Calculated properties

Q: What does PET-MAD-S 1.6 (machine-learned potential) give for Ga$_3$MoZn$_3$ [R$\bar{3}$m, no. 166]?
A: The Hill-averaged shear modulus G$_H$ is 63.03 GPa, the E$_{VRH}$ is 155.6 GPa, the elastic constant C$_{11}$ is 199.3 GPa, the elastic constant C$_{12}$ is 68.91 GPa, the elastic constant C$_{13}$ is 41.68 GPa and the elastic constant C$_{33}$ is 178.5 GPa.

Q: What does SevenNet-0 (machine-learned potential) give for InAl2NAs2 [Cm] (remark: doubtful: it relaxed to a cell whose proportions differ from the given one's by over 8%)?
A: The Hill-averaged shear modulus G$_H$ is 20.98 GPa, the E$_{VRH}$ is 57.22 GPa, the ν$_{VRH}$ is 0.364, the Vickers hardness H$_V$ from an empirical formula is 3.168 GPa, the longitudinal wave velocity of the polycrystalline aggregate is 4.557 km s⁻¹ and the transverse wave speed c$_T$ in a polycrystalline solid is 2.109 km s⁻¹.

Q: What does DFT (r2SCAN) give for BeCdSeTe [I2$_1$2$_1$2$_1$, no. 24]?
A: The Hill-averaged shear modulus G$_H$ is 26.44 GPa, the E$_{VRH}$ is 68.46 GPa, the ν$_{VRH}$ is 0.295, the longitudinal wave velocity of the polycrystalline aggregate is 4.096 km s⁻¹ and the transverse wave speed c$_T$ in a polycrystalline solid is 2.210 km s⁻¹.

Q: What does PET-MAD-S 1.6 (machine-learned potential) give for Mg$_4$S$_5$Se$_3$Zn$_4$ [P3m1, no. 156]?
A: The Hill-averaged shear modulus G$_H$ is 23.92 GPa, the E$_{VRH}$ is 63.32 GPa, the elastic constant C$_{11}$ is 94.84 GPa, the elastic constant C$_{12}$ is 45.32 GPa, the elastic constant C$_{13}$ is 36.76 GPa and the elastic constant C$_{33}$ is 111.1 GPa.

Q: What does PET-OMat-S (machine-learned potential) give for hafnium germanate [I4$_1$/amd, no. 141]?
A: The Hill-averaged shear modulus G$_H$ is 86.93 GPa, the E$_{VRH}$ is 228.0 GPa, the elastic constant C$_{11}$ is 354.5 GPa, the elastic constant C$_{12}$ is 78.45 GPa, the elastic constant C$_{13}$ is 134.5 GPa and the elastic constant C$_{33}$ is 429.4 GPa.

Q: What does SevenNet-0 (machine-learned potential) give for GaLiSSe [I2$_1$2$_1$2$_1$, no. 24]?
A: The Hill-averaged shear modulus G$_H$ is 17.09 GPa, the E$_{VRH}$ is 44.03 GPa, the ν$_{VRH}$ is 0.288, the longitudinal wave velocity of the polycrystalline aggregate is 4.051 km s⁻¹, the transverse wave speed c$_T$ in a polycrystalline solid is 2.210 km s⁻¹ and the Debye temperature from elastic constants is 260.8 K.

Task: estimate the MACE-MPA-0 (machine-learned potential) result for Mo$_4$Nb$_3$W$_2$ [P$\bar{3}$m1, no. 164].
Answer: Hill-averaged shear modulus G$_H$ 109.0 GPa, E$_{VRH}$ 292.2 GPa, elastic constant C$_{11}$ 446.4 GPa, elastic constant C$_{12}$ 223.5 GPa, elastic constant C$_{13}$ 252.2 GPa and elastic constant C$_{33}$ 400.4 GPa

Task: estimate the DFT (PBEsol) result for BaBiHgNa [F$\bar{4}$3m, no. 216].
Answer: Hill-averaged shear modulus G$_H$ 12.11 GPa, E$_{VRH}$ 31.73 GPa, elastic constant C$_{11}$ 46.52 GPa, elastic constant C$_{12}$ 18.42 GPa and elastic constant C$_{44}$ 10.97 GPa

Task: estimate the PET-MAD-S 1.6 (machine-learned potential) result for Ti3IrPdIn3 [P-6].
Answer: Hill-averaged shear modulus G$_H$ 55.38 GPa, E$_{VRH}$ 144.0 GPa, elastic constant C$_{11}$ 188.7 GPa, elastic constant C$_{12}$ 79.90 GPa, elastic constant C$_{13}$ 91.99 GPa and elastic constant C$_{33}$ 178.1 GPa

Q: What does MACE-MPA-0 (machine-learned potential) give for Ca$_2$LaO$_6$Ta [R$\bar{3}$, no. 148]?
A: The Hill-averaged shear modulus G$_H$ is 60.36 GPa, the E$_{VRH}$ is 155.7 GPa, the elastic constant C$_{11}$ is 230.1 GPa, the elastic constant C$_{12}$ is 101.9 GPa, the elastic constant C$_{13}$ is 69.29 GPa and the elastic constant C$_{33}$ is 185.3 GPa.

Task: estimate the PET-OMat-S (machine-learned potential) result for ordered MoS$_{1.75}$Te$_{0.25}$ [R3m, no. 160].
Answer: Hill-averaged shear modulus G$_H$ 24.17 GPa, E$_{VRH}$ 64.39 GPa, elastic constant C$_{11}$ 91.27 GPa, elastic constant C$_{12}$ 46.98 GPa, elastic constant C$_{13}$ 47.25 GPa and elastic constant C$_{33}$ 111.1 GPa

Task: estimate the PET-OMat-S (machine-learned potential) result for AlGeSiTi$_2$ [Imm2, no. 44].
Answer: Hill-averaged shear modulus G$_H$ 54.14 GPa, E$_{VRH}$ 141.9 GPa, ν$_{VRH}$ 0.311, longitudinal wave velocity of the polycrystalline aggregate 6.460 km s⁻¹, transverse wave speed c$_T$ in a polycrystalline solid 3.386 km s⁻¹ and Debye temperature from elastic constants 450.2 K

Task: estimate the AM05+U result for Br$_6$Cs$_2$MgSr [Fm$\bar{3}$m, no. 225].
Answer: Hill-averaged shear modulus G$_H$ 10.25 GPa, E$_{VRH}$ 26.36 GPa, elastic constant C$_{11}$ 40.89 GPa, elastic constant C$_{12}$ 10.32 GPa and elastic constant C$_{44}$ 7.80 GPa

Q: What does MACE-MPA-0 (machine-learned potential) give for BeMgCd2Se4 [P-42m]?
A: The Hill-averaged shear modulus G$_H$ is 19.24 GPa, the E$_{VRH}$ is 51.05 GPa, the elastic constant C$_{11}$ is 65.02 GPa, the elastic constant C$_{12}$ is 41.05 GPa, the elastic constant C$_{13}$ is 40.83 GPa and the elastic constant C$_{33}$ is 65.53 GPa.

Task: estimate the DFT (PBEsol) result for GaIn$_2$Na$_3$O$_6$ [C2/m, no. 12].
Answer: Hill-averaged shear modulus G$_H$ 47.11 GPa, E$_{VRH}$ 122.4 GPa and ν$_{VRH}$ 0.299

Task: estimate the PET-OMat-S (machine-learned potential) result for Al$_2$MoV$_8$W [I4/mmm, no. 139].
Answer: Hill-averaged shear modulus G$_H$ 53.81 GPa, E$_{VRH}$ 146.0 GPa, ω$_{max}$(Γ) of the simulation cell 344.0 cm⁻¹, mixing enthalpy with respect to P4/mmm V$_4$MoAl and P4/mmm V$_4$WAl 0.450 meV atom⁻¹, ν$_{VRH}$ 0.356 and longitudinal wave velocity of the polycrystalline aggregate 5.774 km s⁻¹

Task: estimate the DFT (LDA) result for Al4NP2As [P-4m2].
Answer: Hill-averaged shear modulus G$_H$ 53.33 GPa, E$_{VRH}$ 135.8 GPa, elastic constant C$_{11}$ 186.3 GPa, elastic constant C$_{12}$ 51.88 GPa and elastic constant C$_{13}$ 75.14 GPa

Task: estimate the SevenNet-l3i5 (machine-learned potential) result for LaLuS$_2$ [R$\bar{3}$m, no. 166].
Answer: Hill-averaged shear modulus G$_H$ 38.82 GPa, E$_{VRH}$ 103.2 GPa, elastic constant C$_{11}$ 143.6 GPa, elastic constant C$_{12}$ 62.90 GPa, elastic constant C$_{13}$ 89.75 GPa and elastic constant C$_{33}$ 136.4 GPa

Task: estimate the PET-OMat-S (machine-learned potential) result for Ge$_4$Pb$_3$Sn$_5$ [Cm, no. 8].
Answer: Hill-averaged shear modulus G$_H$ 18.54 GPa, E$_{VRH}$ 47.48 GPa, ν$_{VRH}$ 0.281, longitudinal wave velocity of the polycrystalline aggregate 3.143 km s⁻¹, transverse wave speed c$_T$ in a polycrystalline solid 1.736 km s⁻¹ and Debye temperature from elastic constants 178.0 K

Task: estimate the SevenNet-0 (machine-learned potential) result for Nb$_2$TaV$_3$ [R$\bar{3}$m, no. 166].
Answer: Hill-averaged shear modulus G$_H$ 39.65 GPa, E$_{VRH}$ 111.3 GPa, ω$_{max}$(Γ) of the simulation cell 210.0 cm⁻¹, mixing enthalpy with respect to Fd$\bar{3}$m NbV$_2$ and Fd$\bar{3}$m NbTa$_2$ 28.82 meV atom⁻¹, ν$_{VRH}$ 0.404 and longitudinal wave velocity of the polycrystalline aggregate 5.259 km s⁻¹

Task: estimate the PET-OMAD-S (machine-learned potential) result for Al$_3$Ge$_4$La$_4$Pt [C2, no. 5].
Answer: Hill-averaged shear modulus G$_H$ 34.42 GPa, E$_{VRH}$ 90.05 GPa, ω$_{max}$(Γ) of the simulation cell 343.1 cm⁻¹, mixing enthalpy with respect to I41md LaAlGe and I41md LaPtGe -26.22 meV atom⁻¹, ν$_{VRH}$ 0.308 and longitudinal wave velocity of the polycrystalline aggregate 4.274 km s⁻¹

Q: What does DFT (PBEsol) give for Cd$_2$HgSe$_2$Te [Cm, no. 8]?
A: The Hill-averaged shear modulus G$_H$ is 13.97 GPa, the E$_{VRH}$ is 38.15 GPa, the ν$_{VRH}$ is 0.366, the longitudinal wave velocity of the polycrystalline aggregate is 3.185 km s⁻¹, the transverse wave speed c$_T$ in a polycrystalline solid is 1.465 km s⁻¹ and the Debye temperature from elastic constants is 157.8 K.

Task: estimate the PET-OMAD-S (machine-learned potential) result for BiIn$_6$SbTe$_4$ [C2/m, no. 12].
Answer: Hill-averaged shear modulus G$_H$ 17.79 GPa, E$_{VRH}$ 47.28 GPa, ω$_{max}$(Γ) of the simulation cell 120.3 cm⁻¹, mixing enthalpy with respect to P$\bar{3}$m1 In$_3$SbTe$_2$ and P$\bar{3}$m1 In$_3$BiTe$_2$ 0.564 meV atom⁻¹, ν$_{VRH}$ 0.329 and longitudinal wave velocity of the polycrystalline aggregate 3.080 km s⁻¹

Q: What does Stillinger-Weber (force field) give for Cd$_3$Hg$_2$SSe$_4$ [Imm2, no. 44]?
A: The Hill-averaged shear modulus G$_H$ is 27.16 GPa, the E$_{VRH}$ is 69.83 GPa, the ν$_{VRH}$ is 0.285, the longitudinal wave velocity of the polycrystalline aggregate is 3.698 km s⁻¹, the transverse wave speed c$_T$ in a polycrystalline solid is 2.026 km s⁻¹ and the Debye temperature from elastic constants is 223.5 K.

Q: What does SevenNet-l3i5 (machine-learned potential) give for ordered Ta$_{0.8}$Nb$_{0.2}$N [P$\bar{6}$m2, no. 187]?
A: The Hill-averaged shear modulus G$_H$ is 195.1 GPa, the E$_{VRH}$ is 489.2 GPa, the elastic constant C$_{11}$ is 559.0 GPa, the elastic constant C$_{12}$ is 234.6 GPa, the elastic constant C$_{13}$ is 150.3 GPa and the elastic constant C$_{33}$ is 810.5 GPa.

Q: What does PET-OMat-S (machine-learned potential) give for MgNa$_2$SSe$_3$Sn [Cm, no. 8]?
A: The Hill-averaged shear modulus G$_H$ is 8.19 GPa, the E$_{VRH}$ is 22.46 GPa, the ν$_{VRH}$ is 0.372, the longitudinal wave velocity of the polycrystalline aggregate is 3.543 km s⁻¹, the transverse wave speed c$_T$ in a polycrystalline solid is 1.600 km s⁻¹ and the Debye temperature from elastic constants is 173.4 K.

Task: estimate the MACE-MPA-0 (machine-learned potential) result for Sc3MnPb2 [P-3m1].
Answer: Hill-averaged shear modulus G$_H$ 16.83 GPa, E$_{VRH}$ 46.30 GPa, ω$_{max}$(Γ) of the simulation cell 192.6 cm⁻¹, ν$_{VRH}$ 0.376, longitudinal wave velocity of the polycrystalline aggregate 3.366 km s⁻¹ and transverse wave speed c$_T$ in a polycrystalline solid 1.502 km s⁻¹

Task: estimate the PET-OMat-S (machine-learned potential) result for GaRh$_7$ [Fm$\bar{3}$m, no. 225].
Answer: Hill-averaged shear modulus G$_H$ 118.8 GPa, E$_{VRH}$ 303.7 GPa, elastic constant C$_{11}$ 337.3 GPa, elastic constant C$_{12}$ 173.0 GPa, elastic constant C$_{44}$ 152.2 GPa and ν$_{VRH}$ 0.278

Q: What does MACE-MPA-0 (machine-learned potential) give for Al$_2$Mo$_3$V$_6$Zn [Immm, no. 71]?
A: The Hill-averaged shear modulus G$_H$ is 63.42 GPa, the E$_{VRH}$ is 170.5 GPa, the ω$_{max}$(Γ) of the simulation cell is 330.2 cm⁻¹, the mixing enthalpy with respect to Fm$\bar{3}$m V$_2$MoAl and Fm$\bar{3}$m V$_2$MoZn is -2.121 meV atom⁻¹, the ν$_{VRH}$ is 0.344 and the longitudinal wave velocity of the polycrystalline aggregate is 6.171 km s⁻¹.

Q: What does PET-MAD-S 1.6 (machine-learned potential) give for BrGeSr [R$\bar{3}$m, no. 166]?
A: The Hill-averaged shear modulus G$_H$ is 11.04 GPa, the E$_{VRH}$ is 27.75 GPa, the elastic constant C$_{11}$ is 55.29 GPa, the elastic constant C$_{12}$ is 19.18 GPa, the elastic constant C$_{13}$ is 8.52 GPa and the elastic constant C$_{33}$ is 18.16 GPa.

Task: estimate the GFN1-xTB (tight binding) result for AlAs$_3$Ga$_3$Sb [P3m1, no. 156].
Answer: Hill-averaged shear modulus G$_H$ 25.98 GPa, E$_{VRH}$ 67.76 GPa, elastic constant C$_{11}$ 95.04 GPa, elastic constant C$_{12}$ 42.48 GPa, elastic constant C$_{13}$ 31.13 GPa and elastic constant C$_{33}$ 119.3 GPa

Task: estimate the SevenNet-0 (machine-learned potential) result for Co$_2$Ge$_2$LaZr [P$\bar{3}$m1, no. 164].
Answer: Hill-averaged shear modulus G$_H$ 32.16 GPa, E$_{VRH}$ 86.71 GPa, elastic constant C$_{11}$ 156.0 GPa, elastic constant C$_{12}$ 77.43 GPa, elastic constant C$_{13}$ 74.32 GPa and elastic constant C$_{33}$ 109.3 GPa